1. BaGa₄Sb₂O₁₂ in I4/m, absolute temperature 300 K: r2SCAN lattice thermal conductivity along the a axis within a single 100 nm grain 3.0 W/(m K), b-axis lattice thermal conductivity of a single 100 nm grain 3.0 W/(m K), lattice contribution to the thermal conductivity along c within one grain of size 100 nm 5.5 W/(m K)
2. rubidium sesquioxide (Rb₄(O₂)₃) in P1: r2SCAN average self-force constant of Rb 37 N/m, average self-force constant of O 147 N/m
3. magnesium fluorotitanate (MgTiF₆) in R3̄: r2SCAN per-axis rms displacement of Mg atoms from equilibrium at 0 K 0.051 Å, per-axis rms displacement of Ti atoms from equilibrium at 0 K 0.040 Å, per-axis rms displacement of F atoms from equilibrium at 0 K 0.066 Å
4. yttrium scandium aluminum oxide Y₂ScAlO₆ in P2₁/c: HSE06 electronic dielectric constant 3.92, RI 1.98, birefringence magnitude 0.035, reflectance R (hν < E_g) 0.108, electronic part of the polarisability (α_el) 13.2 Å³ per formula unit
5. AgGaTeSe in Cc: r²SCAN+rVV10 and r²SCAN single-crystal elastic constant C46 -1.3 GPa
6. Nd₃AgSiSe₇ in P6₃, absolute temperature 600 K: r²SCAN+rVV10 lattice thermal conductivity along the a axis within a single 100 nm grain 0.66 W/(m K), b-axis lattice thermal conductivity of a single 100 nm grain 0.66 W/(m K), lattice contribution to the thermal conductivity along c within one grain of size 100 nm 1.1 W/(m K)
7. barium strontium oxide BaSrO₂ in R3̄m, p-type conduction: HSE06 + spin-orbit coupling S (600 K, doping 1e+18 cm⁻³) 873 μV K⁻¹, S (600 K, doping 1e+19 cm⁻³) 675 μV K⁻¹, S (600 K, doping 1e+20 cm⁻³) 478 μV K⁻¹, S (600 K, doping 1e+21 cm⁻³) 287 μV K⁻¹
8. Ba-Fe-Al compound BaFe₂Al₉ in P6/mmm: r2SCAN Δa/a_0 in percent at a ΔV/V_0 of 1% 0.32, Δc/c_0 in percent at a ΔV/V_0 of 1% 0.37
9. SrAl₂(PO₄)₂F₂ in P2₁2₁2₁: r2SCAN specific heat capacity at constant volume c_V (T = 298 K) 0.655 kJ/(kg K)
10. C14 CaMg₂: r2SCAN phonon energy at which the cumulative resistivity at 77 K reaches 50% of its total 17 meV
11. Cs2HfI6 in Fm-3m: r²SCAN+rVV10 (remark: without LO-TO splitting) ω_max(Γ) 154 cm⁻¹
12. potassium tin selenide K₂Sn₂Se₅ in C2/c, absolute temperature 300 K: r²SCAN+rVV10 phonon frequency at which cumulative κ_lat reaches 50% of the total 23 cm⁻¹, phonon frequency at which cumulative κ_lat reaches 90% of the total 80 cm⁻¹